At the r²SCAN level, tetragonal InGeTaO6 [P42nm] (temperature: 300) shows a κ_L along c at room temperature (r2SCAN-BTE) of 12.72 W/(m K).
According to r²SCAN+rVV10, tetragonal Be3SiSb2Te2 [P-4m2] (temperature: 300) has a κ_L along c at room temperature (r2SCAN-BTE) of 45.17 W/(m K) and a κ_L enhancement of the isotopically pure crystal over natural abundance at room temperature in r2SCAN with van der Waals interactions of 35.8 %.
At the r²SCAN level, orthorhombic Be2PN3 [Imm2] (temperature: 300) shows a κ_L along c at room temperature (r2SCAN-BTE) of 139.35 W/(m K).
According to r²SCAN, orthorhombic ScSbO4 [Cmmm] (temperature: 300) has a κ_L along c at room temperature (r2SCAN-BTE) of 52.64 W/(m K).
At the r²SCAN+rVV10 level, monoclinic Cs2CdSnSe4 [C2/c] (temperature: 300) shows a κ_L along c at room temperature (r2SCAN-BTE) of 0.23 W/(m K).
At the r²SCAN level, orthorhombic NaCaLuZn3O6 [P212121] (temperature: 300) shows a κ_L along c at room temperature (r2SCAN-BTE) of 1.38 W/(m K).
At the r²SCAN+rVV10 level, hexagonal TlTaW2Se6 [P-62m] (temperature: 300) shows a κ_L along c at room temperature (r2SCAN-BTE) of 0.69 W/(m K).
According to r²SCAN, monoclinic ordered Ga0.5Al1.5O3 [Cm] (temperature: 300, grain: 20) has a κ_L along c at room temperature (r2SCAN-BTE) of 20.20 W/(m K).
At the r²SCAN level, orthorhombic MgTe2 (magnesium ditelluride) [Pnnm] (temperature: 300) shows a κ_L along c at room temperature (r2SCAN-BTE) of 5.02 W/(m K).
At the r²SCAN level, trigonal CaMg2H6 [P-31m] (temperature: 300) shows a κ_L along c at room temperature (r2SCAN-BTE) of 8.58 W/(m K) and an increase in κ_L from natural abundance to isotopically pure at room temperature in r2SCAN of 2.8 %.
According to r²SCAN, trigonal SnGe2O6 [P-31m] (temperature: 300) has a κ_L along c at room temperature (r2SCAN-BTE) of 31.65 W/(m K) and an increase in κ_L from natural abundance to isotopically pure at room temperature in r2SCAN of 4.1 %.
At the r²SCAN+rVV10 level, tetragonal LiGa3As2Se2 [P-4m2] (temperature: 300) shows a κ_L along c at room temperature (r2SCAN-BTE) of 7.99 W/(m K).
According to r²SCAN+rVV10, orthorhombic Li2Zn2InGa5As8 [Pmm2] (temperature: 300) has a κ_L along c at room temperature (r2SCAN-BTE) of 6.79 W/(m K).
According to r²SCAN, rhombohedral CaGa2N2 [R-3m] (temperature: 300) has a κ_L along c at room temperature (r2SCAN-BTE) of 20.67 W/(m K).
According to r²SCAN, monoclinic Li3Nb3MoRu4Ge4 [Cm] (temperature: 300) has a κ_L along c at room temperature (r2SCAN-BTE) of 17.43 W/(m K) and an increase in κ_L from natural abundance to isotopically pure at room temperature in r2SCAN of 8.9 %.
According to r²SCAN, cubic Zn3BeS4 [P-43m] (temperature: 300) has a κ_L along c at room temperature (r2SCAN-BTE) of 18.01 W/(m K) and an increase in κ_L from natural abundance to isotopically pure at room temperature in r2SCAN of 7.6 %.